Simulation summary

Compound  Space group  System  Functional  Calculated band-gap energy [eV]  experiment
C12H7NO3  P-1  at 2 GPa  DFT-LDA  1.79  -
scandium phosphide  P-6m2  +3% [11-20] uniaxial strain, lateral dimensions fixed  r²SCAN  0.00  unstrained ScP (Fm-3m): band gap = 1.1 eV